First-principles data

gas-phase reaction Ir(CO)3 → Ir(CO)2 + CO; CCSD(T)//PBE0-D3(BJ) (remark: not checked against measurements; spin-orbit coupling is treated only roughly); bond dissociation enthalpy at 298 K: 126.9 kJ mol⁻¹
gas-phase reaction SbMe2(iBu) → SbMe2 + iBu; r2SCAN-D4//PBE0-D3(BJ); bond dissociation enthalpy at 298 K: 215.1 kJ mol⁻¹
the gas-phase reaction AlEt3(AsH3) → AlEt3 + AsH3; PBE0-D3(BJ) (remark: this method missed its lab check); bond dissociation enthalpy at 298 K: 41.8 kJ mol⁻¹; reaction entropy at a temperature of 298 K and a pressure of 1 bar: 140 J/(mol K)
gas-phase reaction Al(acac)3 → Al(acac)2 + acac, acac: acetylacetonato; r2SCAN-D4//PBE0-D3(BJ) (remark: not checked against measurements; the program warned about an electronic state); bond dissociation enthalpy at 298 K: 396.7 kJ mol⁻¹